DFT results

MoBr(CO)⁻ + CO⁺ ion-pair channel of gas-phase MoBr(CO)2 under electron impact | ωB97M-V//ωB97X-D3(BJ) (remark: not checked against measurements; a ground state's spin is unsure) | thermochemical onset at 0 K 14.00 eV
gas-phase dissociative attachment (e + Ni(C2H4)(CO)2 → CO + Ni(C2H4)(CO)⁻) | B2GP-PLYP-D3(BJ)//ωB97X-D3(BJ) (remark: not checked against measurements; the double hybrid and the other functionals disagree; spin-contaminated) | thermochemical onset at 0 K 3.06 eV
gas-phase dissociative ionization e⁻ + MnCpF → MnCp⁺ + F + 2 e⁻ | PBE0-D3(BJ)//ωB97X-D3(BJ) (remark: not checked against measurements) | thermochemical onset at 0 K 12.04 eV
the gas-phase dissociative electron attachment e⁻ + MoCp2 → MoCp⁻ + Cp | r2SCAN-D4//ωB97X-D3(BJ) (remark: not checked against measurements) | thermochemical onset at 0 K 4.07 eV
Sn⁺ production in the gas phase through e⁻ + SnO → Sn⁺ + O + 2e⁻ | B2GP-PLYP-D3(BJ)//ωB97X-D3(BJ) (remark: not checked against measurements) | thermochemical onset at 0 K 12.57 eV
the gas-phase dissociative electron attachment e⁻ + SnCl(NH2) → Sn(NH2)⁻ + Cl | PBE0-D3(BJ)//ωB97X-D3(BJ) (remark: not checked against measurements) | thermochemical onset at 0 K 3.46 eV
gas-phase ion-pair formation e⁻ + InMe(dmp) → In(dmp)⁺ + CH3⁻ + e⁻, dmp: 3-dimethylaminopropyl | B2GP-PLYP-D3(BJ)//ωB97X-D3(BJ) (remark: not checked against measurements) | thermochemical onset at 0 K 7.47 eV
gas-phase dissociative ionization e⁻ + Zn(allyl)Cl → Zn(allyl) + Cl⁺ + 2 e⁻ | B2GP-PLYP-D3(BJ)//ωB97X-D3(BJ) (remark: not checked against measurements) | thermochemical onset at 0 K 17.37 eV
electron-impact fragmentation of Al(NH2)2 gas into the positive ion Al(NH2)⁺ and the negative ion NH2⁻ | ωB97M-V//ωB97X-D3(BJ) (remark: not checked against measurements) | thermochemical onset at 0 K 10.28 eV
gas-phase ion-pair formation e⁻ + SiCl3(StBu) → SiCl3⁻ + StBu⁺ (rearranged) + e⁻ | r2SCAN-D4//ωB97X-D3(BJ) (remark: not checked against measurements) | thermochemical onset at 0 K 7.07 eV
gas-phase negative ion formation via e⁻ + Si3H8 → SiH(SiH3)2⁻ + H | r2SCAN-D4//ωB97X-D3(BJ) (remark: not checked against measurements) | thermochemical onset at 0 K 1.41 eV
gas-phase reaction e + GaCl(OH)2 → OH⁺ + GaCl(OH) + 2e | r2SCAN-D4//ωB97X-D3(BJ) (remark: not checked against measurements) | thermochemical onset at 0 K 17.11 eV